Simulation summary

vdW-DF-cx gives a neutral Ge vacancy (site 1 of 4) in Ge2Si5 (Cm) (42-atom cell, Si-rich) (remark: doubtful: it includes the strain energy of another functional's geometry) an E_form of 2.41 eV.
PBEsol predicts that a neutral carbon interstitial in Y-Au-Al compound YAu8Al4 (#12) (relative to the pure elements, supercell of 26 atoms) has an E_form of 3.08 eV.
r2SCAN predicts that a neutral bromine vacancy in Fr4ClBr3 (#221) (relative to the pure elements, supercell of 32 atoms) has an E_form of 4.25 eV.
PBEsol gives a neutral cobalt vacancy (site 5 of 5) in Co-Ni compound Co7Ni5 (#25) (supercell of 36 atoms, under cobalt-rich conditions) an E_form of 1.96 eV.
BEEF-vdW gives a neutral lanthanum vacancy (14-fold site) in La-Ga-Sn compound La5Ga2Sn (#140) (relative to the pure elements, supercell of 32 atoms) (remark: doubtful: it includes the strain energy of another functional's geometry) an E_form of 1.79 eV.
MACE-MPA-0 (machine-learned potential) gives a neutral Ca-on-Bi antisite in Ca4PtBiO (I4mm) (35-atom cell, from the pure elements) an E_form of 3.58 eV.
r2SCAN gives a neutral Mn vacancy (next to 1 Cr and 6 Te) in Mn2TiCrTe6 (R3) (30-atom cell, from the pure elements) an E_form of 1.44 eV.
r2SCAN predicts that a neutral cobalt vacancy in zirconium cobalt nickel germanide ZrCo3Ni3Ge6 (#157) (relative to the pure elements, supercell of 39 atoms) has an E_form of 0.65 eV.
PBEsol predicts that a neutral palladium-on-iron antisite defect in a sheet of iron palladium oxide FePd2O6 (relative to the pure elements, supercell of 36 atoms) (remark: doubtful) has an E_form of 2.16 eV.
r2SCAN gives a neutral Zn vacancy (site 1 of 2) in CdHg3Zn2Te6 (Pm) (24-atom cell, from the pure elements) an E_form of 2.27 eV.
HSE06 gives a neutral barium vacancy (16-fold site) in barium aluminum silicide Ba5Al5Si (#187) (relative to the pure elements, supercell of 44 atoms) (remark: doubtful: it includes the strain energy of another functional's geometry) an E_form of 1.54 eV.
HSE06 predicts that a neutral oxygen vacancy (next to 1 In, 1 Mo and 1 Sb) in MoIn2SbO8 (#65) (relative to the pure elements, supercell of 24 atoms) (remark: not the ground state; doubtful) has an E_form of 3.63 eV.